First-principles data

Crystal; Space group; System; Theory; Result
hexagonal antiperovskite Ba3SbN; -; -; diffusion Monte Carlo on cohesion (with LDA's fixed nodes); cohesive energy E_coh from diffusion quantum Monte Carlo 3.61 eV/atom
TiVO4; C2221; -; r2SCAN+U; "maximum atomic magnetic moment μ_max 0.81 μB; saturation magnetic polarisation J_s 0.17 T; energy of the lowest non-ferromagnetic order relative to the ferromagnetic state 1 meV per magnetic atom"
half-Heusler MgCuSb; -; (100) surface plane; GGA-PBEsol; vacuum work function 4.1 eV
MoB2O6; No. 1; compare: mixture; GGA-PBEsol; "GGA-PBEsol atomic volume 12.69 Å³ per atom; formation energy calculated with the PBEsol functional -2.185 eV/atom"
HfAgSn2; No. 51; -; r²SCAN; volume 21 Å³ per atom
Ni2TeS2; No. 31; -; r2SCAN+rVV10; volume 20 Å³ per atom
Y2MoFe3; No. 166; -; r²SCAN; magnetic moment per atom 0.0 μB/atom
Mg3WP4; No. 187; -; r2SCAN+rVV10; formation energy from the elements -0.4 eV/atom
Ge2MoO6; No. 15; -; r2SCAN+U; bulk modulus B 81 GPa
RuSiO6; No. 2; -; r2SCAN+rVV10; calculated smallest direct gap 0.30 eV
Au2RuO3; No. 14; -; r²SCAN; magnetic moment per atom 0.0 μB/atom
Mn2Hf3MoN3; No. 67; -; r²SCAN; volume 13 Å³ per atom